Calculated properties

MS1 gives As3B6InN4 (Imm2) ((010) biaxial strain, ε = -2.4%) a D(E) averaged from about 0.4 eV below to about 0.4 eV above EF of 0.055 states/eV per atom.

rev-vdW-DF2 predicts that Pt3NiSe8 (R-3m) has a D(E) averaged from about 0.4 eV below to about 0.4 eV above EF of 0.282 states/eV per atom.

HISS gives CrO2S3Sb2 (I4/mmm) (FM state) a D(E) averaged from about 0.4 eV below to about 0.4 eV above EF of 0.202 states/eV per atom, a spin polarization near the Fermi level of 34.41 % and a maximum site-projected spin moment of 2.893 μ_B.

r2SCAN+rVV10+SOC predicts that Ag2Au4InMg4Pb (P2/m) has a D(E) averaged from about 0.4 eV below to about 0.4 eV above EF of 0.277 states/eV per atom.

GGA-PBEsol gives FeHg (P4/mmm) (remark: not the ground state) a D(E) averaged from about 0.4 eV below to about 0.4 eV above EF of 1.603 states/eV per atom, a maximum zone-centre vibrational frequency of the computational cell of 186.2 cm^-1, a maximum site-projected spin moment of 2.679 μ_B, an E_MCA (positive: easy axis, negative: easy plane) of 0.044 meV per atom, a MAE per unit volume (positive for easy-axis anisotropy) of 0.442 MJ/m³ and a M_orb for the most magnetic atomic species of 0.124 μ_B.

vdW-DF-C09 gives Mo11W (Immm) a D(E) averaged from about 0.4 eV below to about 0.4 eV above EF of 0.650 states/eV per atom.

r2SCAN+rVV10 gives Pt3SnTe8 (C2/m) a D(E) averaged from about 0.4 eV below to about 0.4 eV above EF of 0.339 states/eV per atom.

GGA-PBEsol gives Hf4O4Ti3Zr (Cm) (under biaxial strain of +1.6% in the (010) plane, other dimensions fixed) a D(E) averaged from about 0.4 eV below to about 0.4 eV above EF of 0.397 states/eV per atom, an energy difference ΔE with respect to the unstrained lattice of 9.386 meV per atom and a half-trace of the in-plane stress tensor (compression negative) of 6.720 GPa.

rev-vdW-DF2 gives Mo2NbS8Ti (P-6m2) a D(E) averaged from about 0.4 eV below to about 0.4 eV above EF of 0.332 states/eV per atom.

WC predicts that NbSi (P6_3/mmc) has a D(E) averaged from about 0.4 eV below to about 0.4 eV above EF of 0.607 states/eV per atom.

LDA gives C7Cr3Ta4 (R3) (↑↑ spin arrangement) a D(E) averaged from about 0.4 eV below to about 0.4 eV above EF of 0.449 states/eV per atom and a maximum site-projected spin moment of 0.001 μ_B.

HSEsol predicts that O8Ta3 (Pmma) (uniaxial ε_[010] = +1.5%, ε⊥ = 0) has a D(E) averaged from about 0.4 eV below to about 0.4 eV above EF of 0.322 states/eV per atom, an energy difference ΔE with respect to the unstrained lattice of 5.992 meV per atom and a uniaxial normal stress (compression negative) of 9.513 GPa.

LDA predicts that C16H8Br8GaS4Se8 (C2/c) (uniaxial ε_[001] = +1%, ε⊥ = 0) has a D(E) averaged from about 0.4 eV below to about 0.4 eV above EF of 0.072 states/eV per atom.

r²SCAN predicts that C4Ge2Si3Sn3 (Cm) ((001) biaxial strain, ε = +0.8%) has a D(E) averaged from about 0.4 eV below to about 0.4 eV above EF of 0.110 states/eV per atom, an energy difference ΔE with respect to the unstrained lattice of 1.488 meV per atom and a half-trace of the in-plane stress tensor (compression negative) of 1.899 GPa.

r²SCAN gives Ba2CaNb3O9 (P-3m1) a D(E) averaged from about 0.4 eV below to about 0.4 eV above EF of 0.247 states/eV per atom.

MGGAC predicts that Cu2Fe (P2_1/m) (remark: not the ground state) has a D(E) averaged from about 0.4 eV below to about 0.4 eV above EF of 0.669 states/eV per atom and a maximum site-projected spin moment of 2.969 μ_B.

GGA-PBEsol predicts that CCr4Ge2N (P-3m1) (spin polarisation off) has a D(E) averaged from about 0.4 eV below to about 0.4 eV above EF of 0.977 states/eV per atom and an energy difference ΔE relative to the ferromagnetically initialised solution of 0.73 meV per Cr atom.

PBEsol+SOC gives Ge2Ni2Np (P4/mmm) (remark: doubtful: the result may owe much to the strain of another method's geometry) a D(E) averaged from about 0.4 eV below to about 0.4 eV above EF of 1.572 states/eV per atom.

r²SCAN gives Cd4SeSn3Te6 (C2/m) a D(E) averaged from about 0.4 eV below to about 0.4 eV above EF of 0.168 states/eV per atom.

rVV10 gives Nb2ReTe8W (Pmm2) a D(E) averaged from about 0.4 eV below to about 0.4 eV above EF of 0.592 states/eV per atom, a VRH shear modulus G of 23.13 GPa, a Young's modulus (Voigt–Reuss–Hill average) of 58.01 GPa and a Poisson's ratio (Hill) of 0.254.

HSE06 gives MoPd3 (Pm-3m) a D(E) averaged from about 0.4 eV below to about 0.4 eV above EF of 0.509 states/eV per atom and a maximum site-projected spin moment of 2.206 μ_B.

BLYP gives Al6Ta5 (Cmmm) a D(E) averaged from about 0.4 eV below to about 0.4 eV above EF of 0.510 states/eV per atom.

BLYP gives HfCuPb (Pnma) a D(E) averaged from about 0.4 eV below to about 0.4 eV above EF of 0.551 states/eV per atom.

GGA-PBEsol predicts that Se5Sn6 (C2/m) has a D(E) averaged from about 0.4 eV below to about 0.4 eV above EF of 0.359 states/eV per atom.

r²SCAN gives Ti2Co8NiGa (P3m1) (remark: doubtful) a D(E) averaged from about 0.4 eV below to about 0.4 eV above EF of 0.953 states/eV per atom, a spin polarization near the Fermi level of -50.45 % and a maximum site-projected spin moment of 1.847 μ_B.

LDA predicts that CuInO (P2_1/m) has a D(E) averaged from about 0.4 eV below to about 0.4 eV above EF of 0.170 states/eV per atom.

r²SCAN predicts that BaMg6Ag4 (P-6m2) (+2.25% shear strain between [11-20] and [0001]) has a D(E) averaged from about 0.4 eV below to about 0.4 eV above EF of 0.515 states/eV per atom, an energy difference ΔE with respect to the unstrained lattice of 0.465 meV per atom and a shear stress component of 0.322 GPa.

WC gives AgCo5Al6 (Cmmm) a D(E) averaged from about 0.4 eV below to about 0.4 eV above EF of 0.495 states/eV per atom, a spin polarization near the Fermi level of 15.34 % and a maximum site-projected spin moment of 0.478 μ_B.

r²SCAN gives ZrPd2Si3 (I4/mmm) a D(E) averaged from about 0.4 eV below to about 0.4 eV above EF of 0.321 states/eV per atom.

MS-PBEl predicts that BiIn2S4 (Imma) (remark: doubtful: the average over energy may be far from the value at the Fermi level itself, and can even change the other way) has a D(E) averaged from about 0.4 eV below to about 0.4 eV above EF of 0.253 states/eV per atom.

r2SCAN+rVV10 gives Ir3SiO8 (Immm) a D(E) averaged from about 0.4 eV below to about 0.4 eV above EF of 0.384 states/eV per atom.

LDA gives Te6TiWZr (P-31c) a D(E) averaged from about 0.4 eV below to about 0.4 eV above EF of 0.618 states/eV per atom.